{"formula": "reactant complex of the gas-phase protolysis Nb((CH3)3CN)(N(CH3)2)3 + N2H4 → Nb((CH3)3CN)(N(CH3)2)2(NH2NH) + HN(CH3)2", "case": "2S+1 = 1", "xc": "ωB97X-D3(BJ)", "entropy at 298 K and 1 bar relative to the separated reactants [J/(mol K)]": -168.2, "total Hirshfeld charge on the first reactant's atoms [e]": -0.14}
{"formula": "the reactant complex of the gas-phase abstraction Al(CH3CH(CH3)O)(CH3)2 + CF3 → Al(CH3CH(CH2)O)(CH3)2 + CHF3", "case": "doublet", "xc": "ωB97X-D3(BJ)", "entropy at 298 K and 1 bar relative to the separated reactants [J/(mol K)]": -165.3, "Al-C distance (additional bond between the two reactants) [Å]": 2.62, "Al-C Mayer bond order (additional bond between the two reactants)": 0.17, "total Hirshfeld charge on the first reactant's atoms [e]": -0.15, "net spin population on the first reactant's atoms": 0.15}
{"formula": "product adduct in the gas-phase ligand-exchange reaction of Mo(C₂H₅)Cl₃ with Zn(C₂H₅)₂ to give Mo(C₂H₅)₂Cl₂ and Zn(C₂H₅)Cl", "case": "triplet multiplicity", "xc": "ωB97X-D3(BJ)", "entropy at 298 K and 1 bar relative to the separated reactants [J/(mol K)]": -219.5, "Mo-C distance (additional bond between the two reactants) [Å]": 2.43, "Mo-C Mayer bond order (additional bond between the two reactants)": 0.28, "Mo-H distance (additional bond between the two reactants) [Å]": 2.00, "Mo-H Mayer bond order (additional bond between the two reactants)": 0.22, "Cl-Zn distance (additional bond between the two reactants) [Å]": 2.34}
{"formula": "gas-phase Zr(CH₃)₃Cl···Al(CH₃)₃ adduct formed prior to ligand exchange to Zr(CH₃)₄ and Al(CH₃)₂Cl", "case": "2S+1 = 1", "xc": "ωB97X-D3(BJ)", "entropy at 298 K and 1 bar relative to the separated reactants [J/(mol K)]": -209.4, "Zr-Al distance (additional bond between the two reactants) [Å]": 2.67, "Zr-Al Mayer bond order (additional bond between the two reactants)": 0.25, "Zr-C distance (additional bond between the two reactants) [Å]": 2.62, "Zr-C Mayer bond order (additional bond between the two reactants)": 0.36, "C-Al distance (additional bond between the two reactants) [Å]": 2.03}
{"formula": "the reactant complex of the gas-phase ligand exchange Ir(hfac)(CO)2 + BH3 → IrH(CO)2 + BH2OC(CF3)(CHC(CF3)(O))", "case": "singlet; hfac: hexafluoroacetylacetonate", "xc": "ωB97X-D3(BJ)", "entropy at 298 K and 1 bar relative to the separated reactants [J/(mol K)]": -137.9, "Ir-B distance (additional bond between the two reactants) [Å]": 2.37, "Ir-B Mayer bond order (additional bond between the two reactants)": 0.44, "total Hirshfeld charge on the first reactant's atoms [e]": 0.32}
{"formula": "intermediate of the gas-phase ligand exchange Rh(acac)(cod) + AlH(CH3)2 → RhH(cod) + Al(acac)(CH3)2", "case": "singlet, with both the old and the new bonds; acac: acetylacetonate, cod: 1,5-cyclooctadiene", "xc": "ωB97X-D3(BJ)", "entropy at 298 K and 1 bar relative to the separated reactants [J/(mol K)]": -180.0, "Rh-Al distance (additional bond between the two reactants) [Å]": 2.67, "Rh-Al Mayer bond order (additional bond between the two reactants)": 0.25, "total Hirshfeld charge on the first reactant's atoms [e]": 0.16}
{"formula": "the product complex of the gas-phase ligand exchange Ir(acac)(cod) + Al(CH3)3 → Ir(CH3)(cod) + Al(acac)(CH3)2", "case": "singlet; acac: acetylacetonate, cod: 1,5-cyclooctadiene", "xc": "ωB97X-D3(BJ)", "entropy at 298 K and 1 bar relative to the separated reactants [J/(mol K)]": -204.8, "Ir-Al distance (additional bond between the two reactants) [Å]": 2.39, "Ir-Al Mayer bond order (additional bond between the two reactants)": 0.69, "Ir-C distance (additional bond between the two reactants) [Å]": 2.11, "Ir-C Mayer bond order (additional bond between the two reactants)": 0.84, "total Hirshfeld charge on the first reactant's atoms [e]": 0.08}
{"formula": "an intermediate of the gas-phase protolysis Pt(CH3)3Cp + HBr → Pt(CH3)2CpBr + CH4", "case": "singlet, whose only reacting bonds are the old Pt-C and the new H-C", "xc": "ωB97X-D3(BJ)", "entropy at 298 K and 1 bar relative to the separated reactants [J/(mol K)]": -139.9, "Pt-H distance (additional bond between the two reactants) [Å]": 1.90, "Pt-H Mayer bond order (additional bond between the two reactants)": 0.19, "total Hirshfeld charge on the first reactant's atoms [e]": 0.62}
{"formula": "initial complex formed between Al(C₂H₅)₃ and PH₃ in the gas phase before protolytic cleavage to Al(C₂H₅)₂(PH₂) and C₂H₆", "case": "2S+1 = 1", "xc": "ωB97X-D3(BJ)", "entropy at 298 K and 1 bar relative to the separated reactants [J/(mol K)]": -147.7, "total Hirshfeld charge on the first reactant's atoms [e]": -0.26}
{"formula": "initial complex formed between Hf(CH₃O)₂(OH)₂ and H₂O in the gas phase before protolytic cleavage to Hf(CH₃O)(OH)₃ and CH₃OH", "case": "2S+1 = 1", "xc": "ωB97X-D3(BJ)", "entropy at 298 K and 1 bar relative to the separated reactants [J/(mol K)]": -162.6, "total Hirshfeld charge on the first reactant's atoms [e]": -0.16}
{"formula": "the reactant complex of the gas-phase reaction Hf(CH3O)(MeCp)2(CH3) + Si(O)(OSiH3)2 → Hf(OSi(CH3)(OSiH3)2)(CH3O)(MeCp)2", "case": "singlet; second reactant: a molecular model of a silanone, which is an Si=O; surface modeled: silica", "xc": "ωB97X-D3(BJ)", "entropy at 298 K and 1 bar relative to the separated reactants [J/(mol K)]": -213.6, "total Hirshfeld charge on the first reactant's atoms [e]": 0.56}
{"formula": "ligand-exchange intermediate for IrCl₃(g) + AlI₃(g) → IrCl₂I(g) + AlClI₂(g)", "case": "multiplicity = 3, bonds present: both old and new", "xc": "ωB97X-D3(BJ)", "entropy at 298 K and 1 bar relative to the separated reactants [J/(mol K)]": -184.0, "Ir-Al distance (additional bond between the two reactants) [Å]": 2.77, "Ir-Al Mayer bond order (additional bond between the two reactants)": 0.18, "Ir-I distance (additional bond between the two reactants) [Å]": 2.81, "Ir-I Mayer bond order (additional bond between the two reactants)": 0.39, "total Hirshfeld charge on the first reactant's atoms [e]": -0.23}
{"formula": "gas-phase TaF₅···SiCl(CH₃)₃ adduct formed prior to ligand exchange to TaClF₄ and SiF(CH₃)₃", "case": "2S+1 = 1", "xc": "ωB97X-D3(BJ)", "entropy at 298 K and 1 bar relative to the separated reactants [J/(mol K)]": -151.6, "total Hirshfeld charge on the first reactant's atoms [e]": -0.25}
{"formula": "the product complex of the gas-phase ligand exchange WH3F3 + BH3 → WH4F2 + BH2F", "case": "singlet", "xc": "ωB97X-D3(BJ)", "entropy at 298 K and 1 bar relative to the separated reactants [J/(mol K)]": -155.1, "W-B distance (additional bond between the two reactants) [Å]": 2.46, "W-B Mayer bond order (additional bond between the two reactants)": 0.33, "W-H distance (additional bond between the two reactants) [Å]": 1.93, "W-H Mayer bond order (additional bond between the two reactants)": 0.32, "total Hirshfeld charge on the first reactant's atoms [e]": 0.04}
{"formula": "reactant complex (RC) for MoCl₅ + CH₃C(O)OH → Mo(CH₃C(O)O)Cl₄ + HCl (protolysis, gas phase)", "case": "spin doublet", "xc": "ωB97X-D3(BJ)", "entropy at 298 K and 1 bar relative to the separated reactants [J/(mol K)]": -173.0, "total Hirshfeld charge on the first reactant's atoms [e]": -0.15, "net spin population on the first reactant's atoms": 0.98}
{"formula": "reactant complex of the gas-phase abstraction Ti(N(CH3)2)2Cl2 + SiH3 → Ti(N(CH3)2)2Cl + SiH3Cl", "case": "spin doublet", "xc": "ωB97X-D3(BJ)", "entropy at 298 K and 1 bar relative to the separated reactants [J/(mol K)]": -150.8, "Ti-Si distance (additional bond between the two reactants) [Å]": 2.85, "Ti-Si Mayer bond order (additional bond between the two reactants)": 0.35, "total Hirshfeld charge on the first reactant's atoms [e]": 0.00, "net spin population on the first reactant's atoms": 0.39}
{"formula": "reactant complex (RC) for the addition reaction RuOF₄ + N₂H₄ → Ru(NH₂NH)(OH)F₄ in the gas phase", "case": "2S+1 = 1", "xc": "ωB97X-D3(BJ)", "entropy at 298 K and 1 bar relative to the separated reactants [J/(mol K)]": -158.8, "total Hirshfeld charge on the first reactant's atoms [e]": -0.34}
{"formula": "product complex of the gas-phase abstraction Ti(CH3CH(CH3)O)4 + OH → Ti(CH3CH(CH2)O)(CH3CH(CH3)O)3 + H2O", "case": "spin doublet", "xc": "ωB97X-D3(BJ)", "entropy at 298 K and 1 bar relative to the separated reactants [J/(mol K)]": -121.5, "total Hirshfeld charge on the first reactant's atoms [e]": 0.16, "net spin population on the first reactant's atoms": 1.00}
{"formula": "reactant complex of the gas-phase abstraction Rh(EtCp)(cod) + OH → Rh(cyclo[CH2CH2CHCHCH2CHCHCH])(EtCp) + H2O", "case": "doublet; cod: 1,5-cyclooctadiene", "xc": "ωB97X-D3(BJ)", "entropy at 298 K and 1 bar relative to the separated reactants [J/(mol K)]": -139.1, "Rh-O distance (additional bond between the two reactants) [Å]": 2.26, "Rh-O Mayer bond order (additional bond between the two reactants)": 0.64, "total Hirshfeld charge on the first reactant's atoms [e]": 0.35, "net spin population on the first reactant's atoms": 0.74}
{"formula": "intermediate of the gas-phase oxygen transfer Ir(CH2CHCH2)(CO)3 + N2O → IrO(CH2CHCH2)(CO)3 + N2", "case": "singlet, in which the incoming O or N is bound to a CO's carbon", "xc": "ωB97X-D3(BJ)", "entropy at 298 K and 1 bar relative to the separated reactants [J/(mol K)]": -115.2, "C-O distance (additional bond between the two reactants) [Å]": 1.26, "C-O Mayer bond order (additional bond between the two reactants)": 1.23, "total Hirshfeld charge on the first reactant's atoms [e]": 0.21}
{"formula": "reactant complex (Mo(CO)₅ + SiH(OSiH₃)₃ → MoH(Si(OSiH₃)₃)(CO)₅, gas phase)", "case": "singlet; second reactant: a molecular model of a hydride; surface modeled: silica", "xc": "ωB97X-D3(BJ)", "entropy at 298 K and 1 bar relative to the separated reactants [J/(mol K)]": -192.3, "Mo-O distance (additional bond between the two reactants) [Å]": 2.35, "Mo-O Mayer bond order (additional bond between the two reactants)": 0.13, "total Hirshfeld charge on the first reactant's atoms [e]": -0.07}
{"formula": "product complex of the gas-phase protolysis Ni(CH2CHCH2)Cp + HBr → Ni(CH2CHCH2)Br + CpH", "case": "2S+1 = 1", "xc": "ωB97X-D3(BJ)", "entropy at 298 K and 1 bar relative to the separated reactants [J/(mol K)]": -134.9, "total Hirshfeld charge on the first reactant's atoms [e]": 0.28}
{"formula": "product complex of the gas-phase protolysis Ta((CH3)3CN)(N(CH3)2)3 + CH3OH → Ta((CH3)3CN)(N(CH3)2)2(CH3O) + HN(CH3)2", "case": "2S+1 = 1", "xc": "ωB97X-D3(BJ)", "entropy at 298 K and 1 bar relative to the separated reactants [J/(mol K)]": -170.8, "total Hirshfeld charge on the first reactant's atoms [e]": 0.11}
{"formula": "reactant complex of the gas-phase protolysis Rh(CH2CHCH2)3 + CH3C(O)OH → Rh(CH2CHCH2)2(CH3C(O)O) + CH3CHCH2", "case": "2S+1 = 1", "xc": "ωB97X-D3(BJ)", "entropy at 298 K and 1 bar relative to the separated reactants [J/(mol K)]": -164.9, "total Hirshfeld charge on the first reactant's atoms [e]": 0.04}